Task: estimate the an optimally tuned hybrid (PBE-based) result for ferroelectric LiTaO<sub>3</sub>.
Answer: tuned fraction of short-range exact exchange 25.7 % and spread Ω of the Wannier function used in the optimal tuning 1.07 Å²

Q: What does an optimally tuned hybrid (PBE-based) give for ordered Hf<sub>0.75</sub>Zr<sub>0.25</sub>O<sub>2</sub> (P1)?
A: The tuned fraction of short-range exact exchange is 26.0 % and the spread Ω of the Wannier function used in the optimal tuning is 1.07 Å².